First-principles data

We ran r2SCAN+D3(BJ) on 2H-GaS and found that its wavenumber of the lowest-lying optical phonon at the Brillouin zone centre (negative if imaginary) is 22.06 cm-1.